Calculated properties

When the reaction SiH2Br2(g) → SiH2Br* + Br* (dissociative adsorption) at the two atoms of one dimer (bare Si and bare Si) on H-terminated Si(001)-2×1 (except at the reaction site) (simulation box cross-sectional area: 2.36 nm2) is calculated with r²SCAN+rVV10, the length of the new Si-Si bond in the product is 2.33 Å and the newly formed Br–Si bond distance in the final state is 2.25 angstrom.